Calculated properties

transition-state theory on r²SCAN+rVV10 run on amorphous SiO2 surface bearing 4.1 OH groups per nm², reaction C8H11O2Si* + H* → C6H6 + C2H6O2Si* at a full inhibitor layer of trimethoxy(phenyl)silane (bound by SiPh(OMe)3 + H* → SiC8H11O2* + CH4O; 2.1 per nm²), A = 1.45 nm² per cell (remark: this method missed its lab check on layers' densities and losses; one patch of a glass that a learned potential made; the slab has a lower form) finished: forward Arrhenius activation energy at 250 °C = 1.72 eV, forward Arrhenius parameter lg(A/s⁻¹) at 250 °C = 12.5, log10 of the first-order rate constant of the forward reaction in s⁻¹ at 250 °C = -4.1, log10 of the reverse rate constant in s⁻¹ at 250 °C = -14.5, Arrhenius activation energy of the gaseous product's desorption step, 250 °C = 0.35 eV, log10 of the prefactor of desorption of the gaseous product in s⁻¹ at 250 °C = 14.9
transition-state theory on optB88-vdW//r²SCAN+rVV10 run on amorphous Al2O3 with 7.2 OH per nm², reaction C3H7Cl2OSi* + H* → C3H8Cl2OSi at a full inhibitor layer of trichloro(propyl)silane (bound by Si(nPr)Cl3 + H* → SiC3H7Cl2* + HCl; 2.7 per nm²), 1.11 nm² cell (remark: r2SCAN+rVV10 missed its lab check on layers' densities and losses; one patch of a glass that a learned potential made; the slab has a lower form) finished: forward Arrhenius activation energy at 250 °C = 0.58 eV, log10 of the first-order rate constant of the forward reaction in s⁻¹ at 250 °C = 6.9, log10 of the reverse rate constant in s⁻¹ at 250 °C = 12.7, Arrhenius activation energy of the gaseous product's desorption step, 250 °C = 1.12 eV, log10(k_des/s⁻¹) of the gaseous product at 250 °C = 7.7
transition-state theory on ωB97M-V//r²SCAN+rVV10 run on amorphous HfO2 surface bearing 6.7 OH groups per nm², reaction C2H5S* + H* → EtSH at a full inhibitor layer of ethanethiol (bound by EtSH + OH* → C2H5S* + H2O; 3.3 per nm²), A = 1.19 nm² per cell (remark: r2SCAN+rVV10 missed its lab check on layers' densities and losses; one patch of a glass that a learned potential made; the reference surface relaxed to a lower form) finished: forward Arrhenius activation energy at 250 °C = 0.84 eV, log10 of the first-order rate constant of the forward reaction in s⁻¹ at 250 °C = 4.5, log10 of the reverse rate constant in s⁻¹ at 250 °C = 12.1, Arrhenius activation energy of the gaseous product's desorption step, 250 °C = 1.45 eV, log10(k_des/s⁻¹) of the gaseous product at 250 °C = 3.3
transition-state theory on optB88-vdW//r²SCAN+rVV10 run on clean (110) surface of tungsten, reaction C4H11OSi* → CH3* + C3H8OSi* at a full inhibitor layer of methoxytrimethylsilane (bound by SiMe3(OMe) → SiC4H11O* + ½ H2; 2.7 per nm²), A = 1.48 nm² per cell (remark: r2SCAN+rVV10 missed its lab check on layers' densities and losses; other bonds change too; some of the layer's molecules broke further as it was packed) finished: forward Arrhenius activation energy at 250 °C = 1.04 eV, log10 of the first-order rate constant of the forward reaction in s⁻¹ at 250 °C = 3.1, log10(r_fwd / s⁻¹) per site at 250 °C, reverse reaction neglected = 3.1
transition-state theory on ωB97M-V//r²SCAN+rVV10 run on amorphous Si3N4 with 4.3 NH2 and 4.3 NH per nm², reaction C7H5O2* + H* → PhCOOH at a full inhibitor layer of benzoic acid (bound by PhCOOH + NH2* → C7H5O2* + NH3; 4.3 per nm²), 1.16 nm² cell (remark: r2SCAN+rVV10 missed its lab check on layers' densities and losses; its edge-sharing tetrahedra may be unusually reactive; one patch of a glass that a learned potential made; the saddle may be that of another motion; the slab has a lower form) finished: forward Arrhenius activation energy at 250 °C = 2.63 eV, log10 of the first-order rate constant of the forward reaction in s⁻¹ at 250 °C = -11.6